DFT results

formula; space group; case; method; remark; result
Ni2Al9; P21/c; -; r²SCAN+SOC; -; electronic density of states near the Fermi level (within about 0.4 eV) 0.314 states/eV per atom
MnCo2Sn; Fm-3m; Ga substituting for Sn, 25% Ga; rMS-RPBEl; -; "electronic density of states near the Fermi level (within about 0.4 eV) 0.495 states/eV per atom; DOS spin polarization near EF 44.97 %; total magnetization of the cell 19.25 Bohr magnetons; maximum local spin moment 3.428 Bohr magnetons"
Ba2MgCu3As4; P-4m2; neutral Cu vacancy defect (VCu) (4-fold site), 30-atom cell; DFT-PBEsol; -; electronic density of states near the Fermi level (within about 0.4 eV) 0.317 states/eV per atom
HfRh2Ga; I4/mmm; Ru atom occupying a Rh lattice site (RuRh), 1 in 16; BEEF-vdW; -; electronic density of states near the Fermi level (within about 0.4 eV) 0.299 states/eV per atom
rhombohedral perovskite LaCuO3; -; Cl atom occupying an O lattice site (ClO), 1 in 24; MS0; -; electronic density of states near the Fermi level (within about 0.4 eV) 0.253 states/eV per atom
Sc2PS; Pmmn; -; r²SCAN+rVV10; -; electronic density of states near the Fermi level (within about 0.4 eV) 0.357 states/eV per atom
Hf2Zr2Al2C5; Cm; Fe atom occupying an Al lattice site (FeAl) (4-fold site), 1 in 6; HSE03; -; electronic density of states near the Fermi level (within about 0.4 eV) 0.248 states/eV per atom
NbMo3N4; P3m1; W atom occupying a Nb lattice site (WNb) (site 1 of 2), 25% W; AM05; -; electronic density of states near the Fermi level (within about 0.4 eV) 0.378 states/eV per atom
Y2BiO2; I4/mmm; Cr atom occupying a Bi lattice site (CrBi), 1 in 5; DFT-HSE06; doubtful: the average over energy may be far from the value at the Fermi level itself, and can even change the other way; "electronic density of states near the Fermi level (within about 0.4 eV) 0.064 states/eV per atom; DOS spin polarization near EF 53.24 %"
ordered LaIr2Ge0.5Si1.5; P-4m2; neutral Si vacancy defect (VSi) (5-fold site), 30-atom cell; DFT-HSE06; -; electronic density of states near the Fermi level (within about 0.4 eV) 0.377 states/eV per atom
Zr3Nb2CN4; Cm; Ti substituting for Nb (next to 3 C and 3 N), 1 in 6; DFT-r2SCAN; -; electronic density of states near the Fermi level (within about 0.4 eV) 0.341 states/eV per atom
Zr3Te; P4/mmm; Se atom occupying a Te lattice site (SeTe), 1 in 8; DFT-r2SCAN; -; electronic density of states near the Fermi level (within about 0.4 eV) 0.832 states/eV per atom
TiMo2TaSi4; Pmm2; W atom occupying a Mo lattice site (WMo) (next to 2 Mo, 6 Si and 4 Ta), 1 in 8; DFT-r2SCAN; -; electronic density of states near the Fermi level (within about 0.4 eV) 0.439 states/eV per atom
Ti4P3; I-43d; -; r²SCAN+SOC; -; electronic density of states near the Fermi level (within about 0.4 eV) 0.664 states/eV per atom
Nb2WTiC4; R3m; neutral C vacancy (next to 6 Nb), 32-atom cell; DFT-r2SCAN; -; electronic density of states near the Fermi level (within about 0.4 eV) 0.343 states/eV per atom
Ag5Al3; Cm; neutral interstitial H atom (H_i), 32-atom cell; SG4; -; electronic density of states near the Fermi level (within about 0.4 eV) 0.239 states/eV per atom